Computed values

SiH2Br2* → SiHBr2* + H* on C49 TiSi2(021) (Si-terminated, a < c < b setting) / rev-vdW-DF2 (remark: not checked against measurements) / ΔE_rxn (species adsorbed separately): -1.05 eV
the gas-phase reaction [V(SH)4]2 → 2 V(SH)4 / a collision-limit estimate on ωB97M-V//PBE0-D3(BJ) (remark: not checked against measurements; a ground state's spin is unsure; at the collision or kT/h limit) / log10 of the upper limit to the high-pressure-limit rate constant (s⁻¹) at 300 °C: 13.1 / log10 of the upper limit to the high-pressure-limit rate constant (s⁻¹) at 400 °C: 13.1